NASICON-type trilithium diindium tris(phosphate) [R-3, rhombohedral] by DFT-r2SCAN → highest polar LO phonon frequency 1282 cm-1
Ca2V2O7 [P-1], at 600 K by DFT-r2SCAN → 50% thermal conductivity accumulation frequency 66 cm-1, 90% thermal conductivity accumulation frequency 415 cm-1
RuAsO₄ [I4₁md, tetragonal], for T = 600 K by DFT-r2SCAN → force from third-order IFCs as % of that from second-order IFCs at classical thermal displacements 17, percent 4-phonon contribution to τ⁻¹ of heat-carrying phonons 14, percentage of lattice thermal conductivity from wave-like tunnelling 10
Zn₂GeSiAs₄ [I-4, tetragonal] by DFT-r2SCAN (remark: signs depend on the cell's orientation) → second-harmonic generation coefficient d14 144 pm/V, second-harmonic generation coefficient d31 -8.73 pm/V
Ag₂BeGeS₄ [I-4, tetragonal] by DFT-r2SCAN → ε∞ 6.46, ionic contribution to the dielectric constant 2.62, RI 2.54, linear birefringence 0.074, reflectivity below the band gap 0.189, αe 24.3 Å³ per formula unit
KPt2Se3 [R-3m] by r²SCAN with spin–orbit coupling (remark: The undoped crystal's own electrons and holes change the coefficient by 10 μV/K or more up to 10¹⁹ per cm³ at 900 K, and the second set's often at heavier doping and lower temperature too. Those values, of which some even have their sign reversed, hang on the gap, and on giving electrons and holes the same relaxation time. r2SCAN usually makes a gap too narrow. HSE06 gives these bands a gap of 1.44 eV) → undoped thermopower at 600 K with ∇T along a -538 μV K⁻¹, undoped thermopower at 900 K with ∇T along a -398 μV K⁻¹, intrinsic Scc(600 K) -391 μV K⁻¹, intrinsic Scc(900 K) -348 μV K⁻¹
Cs₃MgH₅ [I4/mcm, tetragonal] by DFT-r2SCAN → phonon free energy at 50 K 78 meV atom⁻¹, phonon free energy at 100 K 72 meV atom⁻¹, phonon free energy at 200 K 53 meV atom⁻¹, phonon free energy at 298 K 27 meV atom⁻¹, phonon free energy at 600 K -87 meV atom⁻¹, phonon free energy at 1000 K -289 meV atom⁻¹
bismuth(III) selenite (Bi₂(SeO₃)₃) [P2₁/c, monoclinic], for T = 300 K by DFT-r2SCAN → median phonon MFP for thermal transport 16 nm, median vg of heat-carrying phonons 1.6 km s⁻¹, median lifetime of heat-carrying phonons 8.9 ps